First-principles data

compound, symmetry, method, remark, result
Ba₂PdO₃ (barium palladium oxide), #71, LDA, -, density of states within about 0.2 eV of the Fermi energy 0.158 states/eV per atom
ordered In₀.₅Ga₀.₅Se, #160, PET-OMAD-S+D3(BJ) (machine-learned potential), without LO-TO splitting, highest-frequency Γ mode without LO–TO splitting 268 1/cm